According to HISS, the Sc3AgIn2 (110) surface in P4/mmm (9.5 Å film) (remark: doubtful: it includes the strain energy of another functional's geometry) has an E_surf of 1.15 J m-2.
According to DFT (r2SCAN), the SrO2 (100) surface in Cmcm (12.9 Å film) has an E_surf of 0.44 J m-2.